DFT results

The reaction OH* + Hacac → acac* + H2O (Hacac = acetylacetone (enol)) on amorphous SiO2 with 4.1 OH per nm² (1.45 nm² cell) was studied in r²SCAN+rVV10 (remark: not checked against measurements; one patch of a glass that a learned potential made; the slab has a lower form), where its reaction energy (from the separated reactants to the adsorbed products) equals -0.11 eV, its reaction energy (from the separated reactants to the separated products) equals 0.42 eV and its desorption energy of the gaseous product equals 0.53 eV. Within LC-ωPBE-D3(BJ)/SMD//B3LYP-D4 with no outer waters, the reaction [Ti(H2O)6]³⁺ + F⁻ ⇌ [TiF(H2O)5]²⁺ + H2O in aqueous solution (remark: the same calculation in ωB97M-V/SMD missed its lab check; the method's mean absolute error on like measurements is 8.8 log units) is found to have a log10 of the binding constant at 25 °C of 27.3. A fluorine-on-oxygen substitution (F_{O}) in monoclinic hafnium(IV) oxide in P21/c, no. 14 (Wyckoff 4e, neighbour shell 3 × Hf + 1 × O, d_avg = 2.19 Å) was studied in DFT-HSE06 (remark: a charge may not be stable; this method missed its lab check on levels), where its emission width at 300 K (hole capture at charge 0) equals 0.65 eV. Within DFT-r2SCAN, the C11b MoSi2(110) / 1 atomic plane of rock-salt TiN(001) / C11b MoSi2(110) junction (listed from the bottom up, matched at 6:12:6 surface cells, strained by up to 2.5%, each crystal's close-packed rows turned from the last one's by 3° then 3°) (remark: an idealized interface; a layer is distorted or partly rebuilt) is found to have an interlayer spacing (between the lower MoSi2 and the TiN) of 2.48 Å, a shortest Si-N distance (between the lower MoSi2 and the TiN) of 1.83 Å, a shortest Si-Ti distance (between the lower MoSi2 and the TiN) of 2.50 Å, a shortest Mo-N distance (between the lower MoSi2 and the TiN) of 2.25 Å and a shortest Mo-Ti distance (between the lower MoSi2 and the TiN) of 2.83 Å. Within ωB97M-V//ωB97X-D3(BJ), gaseous GaHI2 (name: hydridodiiodogallium) is found to have a I 5p share of the orbital emptied by vertical ionization of 98 % and a root-mean-square radius of the orbital emptied by vertical ionization of 2.2 Å. Within binary-encounter-Bethe (BEB) theory on Hartree-Fock orbitals with an ωB97M-V threshold, gaseous Ru(C2Me2)(CO)3 (name: (2-butyne)tricarbonylruthenium) (remark: not checked against measurements; Hartree-Fock's electronic state may differ from DFT's) is found to have an electron-impact ionization rate coefficient (Maxwellian electrons, kT = 2 eV) of 7.2e-16 m³/s, an electron-impact ionization rate coefficient (Maxwellian electrons, kT = 3 eV) of 4.8e-15 m³/s, an electron-impact ionization rate coefficient (Maxwellian electrons, kT = 5 eV) of 2.8e-14 m³/s and an electron-impact ionization rate coefficient (Maxwellian electrons, kT = 10 eV) of 1.4e-13 m³/s. nitrogen substituting for oxygen in amorphous InGaZnO4 with a low density of 5.53 g/cm³ (O site, originally CN = 4 with r(O–In) = 2.13, 2.16, 2.22, 2.34 Å) was studied in DD-PBE0 (remark: a learned potential made the glass; not checked against measurements, and a related check on crystals missed; one site in one model), where its transition level below conduction band (+1/-1) equals 1.43 eV and its transition level above valence band (+1/-1) equals 2.06 eV. Within r²SCAN on r²SCAN+rVV10 geometries, an isolated slab with 2 metal-atom layers built from bulk ferroelectric Pca21 Hf0.5Zr0.5O2 in the (001) orientation (polar c axis, alternating Hf and Zr planes, 2 O per 26 Å² cell on each surface replaced by 2 F apiece, surfaces labeled by the as-cut polarization) (remark: not checked against measurements; the film left that phase as it relaxed, and what it became depends on the search) is found to have an excess energy per surface area (mean of both faces, relative to the crystal and free HF and H2O at 0 K) of -1.586 J/m², an energy relative to the bulk monoclinic (P21/c) phase and free HF and H2O at 0 K of -1253.9 meV per cation and a vacuum level at the polarization's positive face minus that at its negative face of 0.00 eV.